DFT results

Li2Ga2SeS3 in #5 by SevenNet-0 (machine-learned potential) => heat of formation -1.00 eV per atom